VIrRhZn (Imm2)
functional: MACE-MPA-0 (machine-learned potential)
highest Γ-point phonon frequency of the simulation cell: 209.8 cm-1